Calculated properties

Formula, Space group, Case, Functional, Remark, Result
YIrSi(010) surface, Pnma, 8.4-Å-thick slab, PBEsol, -, surface energy 1.86 J m⁻²
Ag3Cu2Al3(11-20) surface, R3m, 5.7-Å-thick slab, LDA, doubtful: it includes the strain energy of another functional's geometry, surface energy 1.28 J m⁻²
InGaAl3As5, Cm, "neutral vacancy on the arsenic sublattice (site 4 of 5), 30-atom supercell", r2SCAN+rVV10, "doubtful: the moment doesn't fit the electron count, so bands are partly filled on this k-mesh", net spin magnetic moment per cell 0.778 Bohr magnetons; largest atomic spin magnetic moment 0.091 Bohr magnetons
Pt2PdNi9, P4/mmm, "neutral Ni vacancy (site 4 of 4), 48-atom cell", r²SCAN, -, average outward displacement of the defect's nearest neighbors -0.019 Å; max. displacement of host atoms 0.083 Å